Simulation summary

compound	symmetry	method	result
Ga4SSe3Te2	R3m	optB86b-vdW	density of states within about 0.2 eV of the Fermi level 0.278 states/eV per atom
tetragonal FeMnRu4Ti2	No. 139	DFT (PBEsol)	density of states within about 0.2 eV of the Fermi level 0.719 states/eV per atom; spin polarisation near the Fermi level 19.29 %; shear modulus (Hill average) 115.7 GPa; Young's modulus (Hill average) 298.3 GPa; elastic constant C11 362.2 GPa; elastic constant C12 167.3 GPa